DFT results

- TiNbCrN3 [Imm2, #44]: DFT-PBE E_f -1.05 eV atom⁻¹
- HfNbN2 [P-6m2, #187]: PET-MAD-S 1.6 (machine-learned potential) E_f -1.65 eV atom⁻¹
- GaScO3 [R32, #155]: DFT (LDA) (remark: doubtful: it includes the strain energy of another functional's geometry) E_f -3.01 eV atom⁻¹
- In3AlN3Sb [Pm, #6]: PET-OMat-S (machine-learned potential) E_f -0.13 eV atom⁻¹